Th₃LiCs₃Te₈ [R3̄m, no. 166] / r²SCAN+rVV10 / V/N 42.9 Å3/atom
ZrVP [P4/nmm] / r2SCAN / volume-normalised absorption cross-section of a small spherical particle in water over 400–700 nm 13 μm²/μm³ / volume-normalised absorption cross-section of a small spherical particle in water over 700–1350 nm 4.7 μm²/μm³
CaZn2GaAl [Imm2] / r2SCAN / ħω_p (intraband, unscreened) 6.03 eV / unscreened plasma energy (minimum over polarisation directions) 5.97 eV / position of the lowest plasmon resonance 13.08 eV / solar absorptance α_s (opaque) 40 % / luminous transmittance T_lum for a 10 nm thin film 19 % / width of the hyperbolic region 0.00 eV
AlInHgTe₄ [I4̄, no. 82] / r2SCAN / band gap E_g neglecting spin-orbit coupling (r2SCAN) 1.45 eV
Ni₁₅MnV₄ [P4/mmm, no. 123] / r2SCAN / heat of formation -0.18 eV atom⁻¹
Cu₂LiFrCl₄ [I222, no. 23] / r²SCAN+rVV10 / m_e*[100] 0.49 m₀ / b-axis electron effective mass 0.57 m₀ / m_e* along c 0.77 m₀
LaCoSn [C2/m] / r2SCAN / Co-projected spin moment magnitude from a calculation with spin-orbit coupling 0.77 μB
BiYSe [P4/nmm, no. 129] / r²SCAN+rVV10 / K/G 1.81 / longitudinal sound velocity v_L 3.96 km/s / v_t 2.23 km/s / average sound velocity 2.48 km/s / T_Debye 248 K / minimum lattice thermal conductivity 0.53 W/(m K)
Ir₆Ba₇O₁₉ [C2/m, no. 12] / r2SCAN / separation of the two highest valence bands in the VBM spin channel 0.09 eV
Mg₄Ba₂GeSi₃ [P4̄m2, no. 115] / r2SCAN / volume-normalised absorption cross-section of a small spherical particle in water over 400–700 nm 10 μm²/μm³ / volume-normalised absorption cross-section of a small spherical particle in water over 700–1350 nm 10 μm²/μm³
LaPdBi2 [I4/mmm] / r²SCAN+rVV10 / Drude plasma frequency 3.89 eV / rms Fermi velocity ⟨v_F²⟩^(1/2) 5.26 ×10⁵ m/s / bulk resistivity × electron mean free path 18.7 ×10⁻¹⁶ Ω m² / minimum plasma energy ħω_p 2.78 eV / highest plasma frequency ω_p in any direction 4.34 eV / ρ × λ (best axis) 15.5 ×10⁻¹⁶ Ω m²
ZnHf₂N [P6₃/mmc, no. 194] / r2SCAN / DOS(E_F) (with SOC) 0.37 per eV per atom / SOC-corrected cohesive energy 5.62 eV atom⁻¹